Compound & Symmetry & Case & Theory & Remark & Result \\
\hline
cyclo[C(CH$_2$CH$_3$)CH$_2$CH$_2$CH$_2$CHCH]* → cyclo[C(CH$_2$CH$_3$)CH$_2$CH$_2$CHCHCH]* + H* on Ru(10$\bar{1}$5) & - & - & harmonic transition-state theory on r2SCAN+rVV10//rev-vdW-DF2 & the same calculation in rev-vdW-DF2 missed its lab check on barriers & log10 of the rate constant of the forward reaction in s⁻¹ at 200 °C 10.4; log10 of the rate constant of the forward reaction in s⁻¹ at 300 °C 11.0; log10 of the rate constant of the forward reaction in s⁻¹ at 400 °C 11.4; log10 of the reverse reaction rate per site in s⁻¹ at unit coverages and 300 °C 5.8 \\
clean RuAl(110) surface after uptake of 12.0 S atoms/nm² & - & periodic surface cell, 1.00 nm² in area & r2SCAN+rVV10 & a rebuilt layer, which a real surface needn't reach; from a provisional projection; r2SCAN+rVV10's magnetism here may be an artefact & avg. ICOHP (Ru–Al back bonds, intact), before modification, surface Ru binding 3 added S -1.91 eV; back-bond strength as mean ICOHP after modification, intact Ru–Al bonds of surface Ru bonded to 3 added S -1.55 eV \\
amorphous MoO$_3$ with 4.1 OH/nm² (model of the native oxide on Mo) & - & reaction O-H* + Ru(EtCp)2 → O-Ru(EtCp)* + EtCpH (Ru(EtCp)2 = bis(ethylcyclopentadienyl)ruthenium), at a gas pressure of 10 Pa, in a 1.46 nm² simulation cell & transition-state theory on optB88-vdW//r2SCAN+rVV10 & not checked against measurements; one patch of a glass that a learned potential made & E$_a$ for desorption of the gaseous product (Arrhenius, 250 °C) 1.12 eV; base-10 logarithm of the product desorption rate constant in s⁻¹ at 250 °C 7.9 \\
the reaction Al(dmap)Cl2* → AlCl2* + dmap* on Al/Ni-terminated NiAl(110) & - & dmap: 1-dimethylamino-2-propoxide & harmonic transition-state theory on optB88-vdW//rev-vdW-DF2 & the same calculation in rev-vdW-DF2 missed its lab check on barriers; an adsorbate has partly split; DFT didn't follow the whole path & log10 of the rate constant of the forward reaction in s⁻¹ at 200 °C 0.1; log10 of the rate constant of the forward reaction in s⁻¹ at 300 °C 2.4; log10 of the rate constant of the forward reaction in s⁻¹ at 400 °C 4.0 \\
C & Fd-3m & interstitial H & r2SCAN with HSE06 band edges & not checked against measurements & highest stable charge state 1 e; lowest stable charge state -1 e \\
polar orthorhombic HfO$_2$ (space group 29) with a cation-site Ce fraction of 6.25% & - & Hf$_{30}$Ce$_2$O$_{64}$ SQS (one configuration), (001) film, in-plane strain -3% biaxial, single domain, long axis labelled 1, polarization axis labelled 3 with its sense taken from the fluorite parent & r2SCAN+rVV10 & not checked against measurements; functionals disagree widely & effective d$_{33}$ of a film clamped by its substrate, along the film normal -1.38 pm/V \\
p(2×2) buckled-dimer reconstruction of clean Si(100) & - & band of the symmetric C-H stretch of CH3 bonded to N (the lower in wavenumber of 2 such; 3 modes per cell) at the reacting site after the step Hf(NEtMe)4 → Hf(NEtMe)3* + NEtMe*, computational cell 1.2 nm² in area & r2SCAN+rVV10 & the product may have lower forms & mean harmonic wavenumber weighted by IR intensity 2937 cm-1; band position with Morse anharmonic correction 2804 cm-1; ν̃_harm with H replaced by ²H 2111 cm-1 \\
zinc-blende InP & F-43m & O on P's site, charge +1, no free-carrier scattering, 1e20 defects/cm³ & PBEsol (partly with r2SCAN force constants) + T-matrix and Boltzmann transport & the same calculation in r2SCAN missed its lab check on dopants that give free carriers; the defect's scattering is probably a little low; the change in the bonds probably reaches beyond the atoms calculated & suppression of the phonon thermal conductivity at 300 K 34 %; excess thermal resistivity at 300 K 10 m K/kW \\
SiC & F-43m & B on C's site at the antiphase boundary on (110), after sliding sideways from the ideal structure, charge -1 & r2SCAN & - & shortest interatomic distance from B at the site adjacent to the fault plane (closest site) 1.676 Å; distance between B and its closest neighboring atom, far from the fault 1.905 Å \\
RuYSi & Pnma & DFT-r2SCAN optimised structure, b$_0$ < a$_0$ < c$_0$ & r2SCAN & - & ballistic conductance per unit area across the (001) plane 0.439 ×10¹⁵ S/m²; ballistic conductance per unit area across the (100) plane 0.309 ×10¹⁵ S/m²; ballistic conductance per unit area across the (010) plane 0.562 ×10¹⁵ S/m²; ballistic conductance per unit area across the (110) plane 0.504 ×10¹⁵ S/m²; ballistic conductance per unit area across the (101) plane 0.379 ×10¹⁵ S/m²; ballistic conductance per unit area across the (011) plane 0.537 ×10¹⁵ S/m² \\
amorphous Ta$_2$O$_5$ with 4.7 OH/nm² & - & reaction [C2H3O2]H* + HfCl4 → [C2H3O2]HfCl3* + HCl at a full inhibitor layer of acetic acid (bound by AcOH + OH* → C2H3O2* + H2O; 3.9 per nm²), 1.27 nm² of surface per supercell & ωB97M-V//r2SCAN+rVV10 & not checked against measurements; one patch of a glass that a learned potential made; the slab has a lower form & reaction energy from the separated reactants to the adsorbed products -0.88 eV; ΔE, separated reactants → separated products -0.64 eV \\
reaction Al(acac)(CH3)2* → Al(CH3)2* + acac* on Mo(110) & - & acac: acetylacetonate & optB88-vdW//rev-vdW-DF2 & this method puts whole depositions too far uphill & ΔE$_{rxn}$ (species adsorbed separately) 0.38 eV \\
amorphous HfO$_2$ with 6.7 OH groups/nm² & - & N atom (bonded to 2 H and C, and to Hf of the surface; donating an H bond to O) of intact adsorbed aniline, at a coverage of 0.84/nm² & HSE06 ΔSCF on r2SCAN+rVV10 geometries & not checked against measurements; one small patch, and a learned potential made the glass & N 1s core-level shift with respect to N bound to 2 H and C in gaseous aniline -0.89 eV \\
Cu$_4$Zr$_3$Ge$_2$ & P$\bar{6}$2m & after r2SCAN structural relaxation & PBEsol + Boltzmann transport with a constant mean free path & the same calculation in r2SCAN missed its lab check & ordinary low-field Hall coefficient R$_H$ for B ∥ a at 295 K (negative for electrons) -11.5 ×10⁻¹⁰ m³/C; ordinary part of the weak-field Hall coefficient at 295 K for H//c (R$_H$ < 0 if electron-like) -6.84 ×10⁻¹⁰ m³/C; ordinary Hall effect (OHE) coefficient averaged over orientations at 295 K (weak field, negative for electrons) -9.96 ×10⁻¹⁰ m³/C \\
gaseous MoCpH(CO)2 & - & name: dicarbonyl(cyclopentadienyl)hydridomolybdenum & PBE0-D3(BJ)//ωB97X-D3(BJ) & not checked against measurements & anion vertical detachment energy 2.29 eV \\
OH-terminated α-cristobalite SiO$_2$(101), 4.9 single SiOH/nm² & - & reaction O-SiH3* + H2O → O-SiH2(OH)* + H2 (co-reactant's ligand exchange; following O-H* + SiH3(NiPr2) → O-SiH3* + HNiPr2; the grafted Si is bonded to one O of the surface), slab model with a 1.63 nm² lateral cell & transition-state theory on ωB97M-V//r2SCAN+rVV10 & r2SCAN+rVV10 missed its lab check on barriers & log10 k$_{ads}$→TS (k in s⁻¹) at 300 °C -1.4; log10 k$_{ads}$→TS (k in s⁻¹) at 400 °C 0.3 \\
N* on a-Al$_2$O$_3$, OH density 7.2 nm⁻² & - & surface coverage 0.90 /nm² & r2SCAN+rVV10 & one small patch, and a learned potential made the glass; the surface is metastable, as it has a lower form; at best metastable, as a reacted form is lower in r2SCAN+rVV10; a bond of the surface opens & deformation energy of the surface 5.55 eV; interaction energy of the deformed adsorbate and surface -6.54 eV; nonlocal dispersion contribution to the adsorption energy -0.14 eV; adsorption-induced change in zero-point energy 0.12 eV; highest adsorbate harmonic frequency 1271 cm-1 \\
gaseous Rh(hfac) & - & name: (hexafluoroacetylacetonato)rhodium & r2SCAN-D4//ωB97X-D3(BJ) & not checked against measurements & anion vertical detachment energy 2.07 eV \\
isolated Mo atom on Cu(100) precovered with 1/4 monolayer of Cl & - & - & transition-state theory on r2SCAN+rVV10 & not checked against measurements; a lower route may have been missed; the added element's arrangement is assumed; the prefactor is assumed, and may be tenfold off & hopping rate per path in the easiest direction at 25 °C 94 s⁻¹; hopping rate per path in the easiest direction at 100 °C 18000 s⁻¹; hopping rate per path in the easiest direction at 250 °C 7.4e+06 s⁻¹; hopping rate per path in the easiest direction at 400 °C 2.3e+08 s⁻¹ \\
Hf$_{0.5}$Zr$_{0.5}$O$_2$:Y (6.25 cat%) in the monoclinic P21/c phase with compensating V_O on 1.56% of sites & - & fully relaxed, single Hf$_{15}$Zr$_{15}$Y$_2$O$_{63}$ SQS & PBEsol & not checked against measurements & ⟨ε$_∞$⟩ 5.03 \\
Be-substituted wurtzite ZnO (25% cation-site substitution) & - & (0001) film, -1% epitaxial strain, one Zn$_{36}$Be$_{12}$O$_{48}$ SQS supercell & PBEsol & not checked against measurements & ε$_⊥$^S (static, E ⊥ c) 9.00; low-frequency dielectric constant for E ∥ c, clamped cell 10.30 \\
fully oxygen-covered TiN(111), with the O adatoms extending the N sublattice and a third of them carrying H & - & Ru atom (bonded to 4 O) of intact adsorbed RuO4, at a coverage of 1.08/nm² & RPBE ΔSCF on r2SCAN+rVV10 geometries & not checked against measurements; an idealized termination; partly dissociated, with a bond stretched by over 18%; a bond of the surface opens; less sure for a transition metal in a compound & ΔE$_B$(Ru 3d5/2) relative to Ru bound to 4 O in RuO$_4$(g), with the adsorbate-free work function φ added to the Fermi-referenced E$_B$ -10.00 eV \\
amorphous TiO$_2$ with 4.1 OH/nm² & - & reaction MoCl5 → MoCl4* + Cl* at a full inhibitor layer of butylphosphonic acid (bound by BuPO3H2 + OH* → PC4H10O3* + H2O; 3.4 per nm²), less one molecule per cell,, at a gas pressure of 10 Pa, in a 1.46 nm² simulation cell & transition-state theory on optB88-vdW//r2SCAN+rVV10 & not checked against measurements; from a constrained structure, not a true saddle; one patch of a glass that a learned potential made; the product can fall back, so it assumes a further step that takes 1 s; the reference layer relaxed to a lower form; with estimated vibrations & log10 of the net rate per site in s⁻¹ at 250 °C, for this reaction in the absence of competing ones -7.2; log10 of the net rate per site in s⁻¹ at 400 °C, for this reaction in the absence of competing ones -8.8; log10 of the net rate per site in s⁻¹ at 550 °C, for this reaction in the absence of competing ones -9.7 \\
F on O's site in amorphous Ga2O3 & - & at an O site originally bonded to Ga at 1.82 Å, Ga at 1.91 Å, Ga at 1.95 Å, Fermi level at the conduction band minimum, against ½F2 and ½O2 & r2SCAN & a learned potential made the glass; not checked against measurements; one site in one model & E$_{form}$, charge state +1 -0.55 eV \\
amorphous Si$_3$N$_4$ film surface with NH$_2$ and NH site densities of 4.3 and 4.3 nm⁻², respectively & - & reaction N-H* + Mo(NtBu)2(NMe2)2 → N-Mo(NtBu)2(NMe2)* + HNMe2 (Mo(NtBu)2(NMe2)2 = bis(tert-butylimido)bis(dimethylamido)molybdenum), 2.33 nm² of surface per supercell & rev-vdW-DF2//r2SCAN+rVV10 & not checked against measurements; its edge-sharing tetrahedra may be unusually reactive; one patch of a glass that a learned potential made; the slab has a lower form & ΔE, separated reactants → separated products -0.62 eV \\
InGaZnO$_4$ (amorphous, low density, 4.75 g/cm³) & - & O atom (bonded to 1 In and 2 Zn at 1.87 to 2.05 Å), sample 3, generated by quenching, no defect introduced & LAK on r2SCAN geometries & such values missed their lab check; a learned potential made the glass & ¹⁷O quadrupole coupling C_Q (eQV_zz/h) 4.66 MHz \\
SnAuCu & I4/mmm & after r2SCAN structural relaxation & r2SCAN + Boltzmann transport with a constant mean free path & not checked against measurements & transverse ordinary magnetoresistance Δρ/ρ$_0$ (three-axis mean, B × mean free path = 100 T·nm) 1.9 %; transverse ordinary magnetoresistance Δρ/ρ$_0$ (three-axis mean, B × mean free path = 1000 T·nm) 40 %; longitudinal orbital magnetoresistance Δρ/ρ at Bℓ = 100 T nm, averaged over three axes 0.65 %; longitudinal orbital magnetoresistance Δρ/ρ at Bℓ = 1000 T nm, averaged over three axes 12 % \\
the reaction SiH3Br* → SiH2Br* + H* on Si-terminated TaSi2(10-12) & - & - & rev-vdW-DF2 & it probably has a faster way to split & transition-state Si–H bond length for the bond being broken 1.61 Å; ν$_{imag}$ of the transition state (magnitude, slab frozen) 171 cm-1; net Bader charge of the adsorbate at the transition state -0.27 e; ΔE$_{ZPE}$‡ for the forward reaction -0.08 eV \\
C at the Cu(111)/β-Si$_3$N$_4$(0001) coincidence interface & - & lowest-energy site, one solute atom per 0.50 nm², 9:1 surface unit cell match, twist angle 0°, Si$_3$N$_4$ strain -0.3% and -0.3% & r2SCAN & an idealized interface, with no sites tried inside the Si3N4 & nearest Si neighbor distance of the C solute 1.89 Å; nearest Cu neighbor distance of the C solute 1.95 Å; Bader partial charge of the C impurity atom -1.48 e; magnetic moment of the C solute (Hirshfeld) 0.00 μB; site volume of the C solute from Voronoi tessellation 9.1 Å³ \\
gas-phase dissociative electron attachment e⁻ + Ta(NtBu)(NEt2)3 → Ta(NEt2)3 + NtBu⁻ & - & - & PBE0-D3(BJ)//ωB97X-D3(BJ) & not checked against measurements & thermodynamic energy threshold E$_{thr}$ at 0 K 6.02 eV \\
clean W(110) vs. a-Si$_3$N$_4$, σ(NH$_2$) = 4.3 nm⁻², σ(NH) = 4.3 nm⁻² & - & initial uptake of dichlorobis(cyclopentadienyl)hafnium after the inhibitor acetylacetone (enol) (100 Pa; a layer with a one-molecule gap in each cell wherever it stays), p$_{precursor}$ = 10 Pa & transition-state theory on optB88-vdW//r2SCAN+rVV10 (no better than guessing on published processes) & r2SCAN+rVV10 missed its lab check on sticking probabilities; first steps on ideal surfaces, not a film's selectivity; one patch of a glass that a learned potential made; the limits are for a further step that takes 1 s or no time; the reference surface relaxed to a lower form; the slab has a lower form; this approach missed its lab check on selectivity; uptake on W(110) may be too high & lower estimate of log10 of the relative uptake rate, W(110) vs. Si$_3$N$_4$, at T = 150 °C 0.0; upper bound on log10 of the uptake-rate ratio, W(110) to Si$_3$N$_4$, at 150 °C 25.0 \\
the reaction NH3* + Cl* → NH2* + HCl* on Ru/Si-terminated CsCl-type RuSi(110) & - & - & r2SCAN+rVV10//rev-vdW-DF2 & not checked against measurements & ΔE$_{rxn}$ (species adsorbed separately) 1.25 eV \\